Computed values

La2Pd6In (P-3m1), (10-11) surface, 11.6 Å film
functional: SG4
remark: doubtful: it includes the strain energy of another functional's geometry
γ<sub>surf</sub>: 1.23 J/m2